Calculated properties

We ran hybrid DFT (HSE06) on the neutral copper interstitial in BiAgCa in #36 (24-atom cell) and found that its calculated gap between the highest occupied and lowest unoccupied levels is 0.000 eV.
When a neutral zirconium self-interstitial in Al8NiZr2 in #123 (44-atom cell, from the pure elements) is calculated with DFT (r2SCAN), the energy of formation is -0.05 eV.
We ran DFT (PBEsol) on the neutral hydrogen interstitial in CuRh9Ti2 in #123 (48-atom cell, from the pure elements) and found that its energy of formation is -0.26 eV.
We ran DD-RSH-CAM on Sn substituting for As (site 1 of 2) in In2Al2PAs3 in Amm2 (1 in 12) (remark: doubtful) and found that its net spin magnetization integrated over the cell is 0.250 μB and its maximum atom-resolved spin moment is 0.041 μB.
When PdSrP in #194 is calculated with DFT (r2SCAN) (remark: doubtful), the average DOS within approximately ±0.4 eV of the Fermi level is 0.475 states/eV per atom.
When Sn4Ga2In2Sr5Ba in #5 is calculated with MS0 (remark: doubtful: it includes the strain energy of another functional's geometry), the formation energy referenced to the Imm2 phases of Ba3InGaSn2 and Sr3InGaSn2 is 5.943 meV per atom.
We ran hybrid DFT (HSE06) on CdRhF6 in R-3 (remark: doubtful) and found that its calculated largest eigenvalue gap in the neighborhood of the Fermi level is 2.202 eV.
When SrTa2Nb2O6 in P4/mmm is calculated with DFT (PBEsol), the average DOS within approximately ±0.4 eV of the Fermi level is 0.256 states/eV per atom.
When selenium-site phosphorus in La5CSe4 in #79 (1 in 12) is calculated with hybrid DFT (HSE06), the substitution energy is 0.62 eV.
When a neutral fluorine vacancy in LiRbSiF6 in #149 (27-atom cell, from the pure elements) is calculated with r2SCAN+D4, the energy of formation is 6.66 eV.
We ran TASK on a neutral Pb-on-Te antisite in Pb3CdSe3Te in R3m (32-atom cell) and found that its net spin magnetization integrated over the cell is 1.992 μB and its maximum atom-resolved spin moment is 0.455 μB.
We ran hybrid DFT (HSE06) on the Ni3Sn-type Pt3U (0001) surface (5.0 Å film) and found that its total magnetic moment per atom is 0.52 μB per atom.
When tin-site tungsten in fluorite-type Sn2Pt (1 in 16) is calculated with DFT (r2SCAN), the lattice parameter along the a axis is 6.459 Å, the average of the 4 shortest interatomic distances from the doping site is 2.625 Å and the volumetric strain based on volume per atom is -1.149 %.
We ran DFT (r2SCAN) on a neutral I vacancy in RbKBrI in P4/mmm (32-atom cell, from the pure elements) (remark: doubtful: it includes the strain energy of another functional's geometry) and found that its energy of formation is 3.94 eV.
We ran DFT (PBEsol) on the (100) surface of Ti2Nb3N5 in C2/m (10.2 Å film) and found that its workfunction is 3.25 eV.
We ran HSEsol on the LuLiTe2 (11-20) surface in #164 (8.4 Å film) and found that its E_vac − E_CBM is 3.39 eV.
We ran DFT (PBEsol) on InCuSTe in #9 and found that its calculated direct band gap is 0.178 eV.
We ran MACE-MPA-0+D3(BJ) (machine-learned potential) on a neutral Zn-on-Al antisite (site 2 of 2) in ZnAl4GeN6 in Cm (36-atom cell, from the pure elements) and found that its energy of formation is 3.46 eV.
When a (100) slab of AlBiO3 (about 8 Å thick (on the ordered crystal's own axes)) is calculated with DFT (PBEsol), the lattice parameter along the a axis is 5.324 Å, the length of lattice vector b is 7.545 Å, the average nearest-neighbor distance ⟨dNN⟩ is 1.954 Å and the thickness between the outermost atoms is 7.443 Å.
When a neutral palladium-on-antimony antisite defect (5-fold site) in Pd4La2Sb3As in #115 (30-atom cell, from the pure elements) is calculated with BEEF-vdW (remark: doubtful: it includes the strain energy of another functional's geometry), the energy of formation is 1.81 eV.
We ran DFT (r2SCAN) on CrMnTiO6 in #149 (remark: not the ground state) and found that its total magnetic moment per atom is 0.56 μB per atom.
When RuMoNb3 in #63 is calculated with DFT (PBEsol), the ΘD (elastic) is 418.9 K.
We ran DFT (r2SCAN) on bismuth-site antimony (site 1 of 2) in Bi2MnGeS6 in #146 (1 in 6) (remark: not the ground state; doubtful) and found that its net spin magnetization integrated over the cell is 15 μB and its maximum atom-resolved spin moment is 4.352 μB.
We ran mTASK on S substituting for O (site 1 of 2) in BaO2 in Cmce (1 in 16) and found that its calculated largest eigenvalue gap in the neighborhood of the Fermi level is 4.366 eV and its calculated gap between the highest occupied and lowest unoccupied levels is 4.366 eV.